Simulation summary

When a (100)-oriented AuAsTe surface (C2/m, No. 12) (t_film = 11.9 Å) is calculated with PET-MAD-S 1.6 (machine-learned potential), the surface energy per unit area is 0.02 J/m2.

We ran DFT (PBEsol) on a (001)-oriented Ca4Rh2Zn3 surface (C2/m, No. 12) (t_film = 13.1 Å) and found that its surface energy per unit area is 0.59 J/m2.

We ran DFT (PBEsol) on the (110) surface of Pd2ZnIn (Fm-3m) (8.9 Å film) and found that its surface energy per unit area is 1.14 J/m2.

We ran PBEsol+D3(BJ) on the (100) surface of AuAsO4 (I-4) (9.0 Å film) (remark: doubtful: it includes the strain energy of another functional's geometry) and found that its surface energy per unit area is 0.49 J/m2.

We ran r2SCAN meta-GGA on the (010) surface of RuBiSb (P21/c) (6.8 Å film) and found that its surface energy per unit area is 0.98 J/m2.

When the (11-20) surface of WSiC2 (R3m) (6.2 Å film) is calculated with PET-OMat-S (machine-learned potential), the surface energy per unit area is 1.94 J/m2.

We ran TM on a (010)-oriented SnBiSe3 surface (P2_1/m, No. 11) (t_film = 8.1 Å) (remark: doubtful: it includes the strain energy of another functional's geometry) and found that its surface energy per unit area is 0.31 J/m2.

We ran r2SCAN+D3(BJ)+SOC on a (111)-oriented Ti6CSb2 surface (Fm-3m, No. 225) (t_film = 4.8 Å) (remark: doubtful: it includes the strain energy of another functional's geometry) and found that its surface energy per unit area is 1.82 J/m2.

We ran SevenNet-l3i5 (machine-learned potential) on a (001)-oriented Sn2HgS3 surface (I4/mmm, No. 139) (t_film = 17.7 Å) and found that its surface energy per unit area is 0.10 J/m2.

When a (11-20)-oriented Ni3AuSn6 surface (R-3m, No. 166) (t_film = 4.3 Å) is calculated with HSE06 hybrid DFT (remark: doubtful: it includes the strain energy of another functional's geometry), the surface energy per unit area is 0.81 J/m2.

We ran DFT (PBEsol) on a (11-20)-oriented BaIr2PdGa4 surface (R-3m, No. 166) (t_film = 4.3 Å) and found that its surface energy per unit area is 1.15 J/m2.

We ran DFT-LDA on a (001)-oriented Sc2N surface (I4_1/amd, No. 141) (t_film = 4.7 Å) (remark: doubtful: it includes the strain energy of another functional's geometry) and found that its surface energy per unit area is 1.56 J/m2.

We ran HSE12s on the (110) surface of RuRhAlSi (F-43m) (6.2 Å film) (remark: doubtful: it includes the strain energy of another functional's geometry) and found that its surface energy per unit area is 1.96 J/m2.

We ran EAM (force field) on a (11-20)-oriented TaAl surface (P6_3/mmc, No. 194) (t_film = 8.7 Å) and found that its surface energy per unit area is 1.60 J/m2.

We ran HSE06 hybrid DFT on a (110)-oriented MnPd2Sn surface (Fm-3m, No. 225) (t_film = 4.5 Å) (remark: doubtful: it includes the strain energy of another functional's geometry) and found that its surface energy per unit area is 1.04 J/m2.

We ran DFT-LDA on a (001)-oriented Hf2CuSi4 surface (Cmcm, No. 63) (t_film = 9.1 Å) (remark: doubtful: it includes the strain energy of another functional's geometry) and found that its surface energy per unit area is 2.26 J/m2.

When the (110) surface of MoCr (Pm-3m) (8.4 Å film) is calculated with DFT (PBEsol), the surface energy per unit area is 3.24 J/m2.

We ran r2SCAN meta-GGA on a (11-20)-oriented LaScSe2 surface (R-3m, No. 166) (t_film = 11.9 Å) and found that its surface energy per unit area is 0.87 J/m2.

When a (100)-oriented CoNi3Al3 surface (Imm2, No. 44) (t_film = 6.6 Å) is calculated with rMS-RPBEl (remark: doubtful: it includes the strain energy of another functional's geometry), the surface energy per unit area is 2.03 J/m2.

When the (10-10) facet of Cs2PtF6 (cesium hexafluoroplatinate(IV)) (P-3m1, No. 164) (t_film = 10.7 Å) is calculated with HSE06 hybrid DFT, the surface energy per unit area is 0.16 J/m2.

When a (110)-oriented V2FeGa surface (Ama2, No. 40) (t_film = 9.3 Å) is calculated with r2SCAN meta-GGA, the surface energy per unit area is 2.61 J/m2.

We ran r2SCAN meta-GGA on the (100) surface of MgNiO3 (Pnma) (7.7 Å film) and found that its surface energy per unit area is 1.75 J/m2.

We ran r2SCAN+SOC on the (010) surface of La3NTeSe (P21/m) (6.3 Å film) (remark: doubtful: it includes the strain energy of another functional's geometry) and found that its surface energy per unit area is 0.85 J/m2.

When a (100)-oriented Mg2Au2Ag surface (P4/mbm, No. 127) (t_film = 11.2 Å) is calculated with PBEsol+D3(BJ) (remark: doubtful: it includes the strain energy of another functional's geometry), the surface energy per unit area is 1.87 J/m2.

We ran r2SCAN+D3(BJ)-ATM+SOC on the (100) surface of Ta2Au (Fmmm) (9.1 Å film) and found that its surface energy per unit area is 2.77 J/m2.

We ran r2SCAN meta-GGA on a (010)-oriented Pb4SSeTe2 surface (C2/m, No. 12) (t_film = 4.4 Å) and found that its surface energy per unit area is 0.21 J/m2.

When a (010)-oriented Ti2Pd3 surface (Cmcm, No. 63) (t_film = 9.4 Å) is calculated with PET-OMat-S (machine-learned potential) (remark: doubtful), the surface energy per unit area is 1.46 J/m2.

We ran DFT (PBEsol) on a (010)-oriented Ca2YAu2AgIn3 surface (Amm2, No. 38) (t_film = 13.5 Å) and found that its surface energy per unit area is 1.04 J/m2.

When a (101)-oriented tetragonal pentavanadium trisilicide surface (t_film = 10.4 Å) is calculated with r2SCAN meta-GGA, the surface energy per unit area is 2.46 J/m2.

When a (110)-oriented VPt4 surface (I4/m, No. 87) (t_film = 13.0 Å) is calculated with PET-OMAD-S (machine-learned potential), the surface energy per unit area is 2.40 J/m2.

When a (100)-oriented MgLaIrSi2 surface (I-4m2, No. 119) (t_film = 6.2 Å) is calculated with vdW-DF2 (remark: doubtful: it includes the strain energy of another functional's geometry), the surface energy per unit area is 1.25 J/m2.

When the (11-20) surface of ZrAuIn (P63mc) (11.4 Å film) is calculated with DFT-LDA (remark: doubtful: it includes the strain energy of another functional's geometry), the surface energy per unit area is 1.83 J/m2.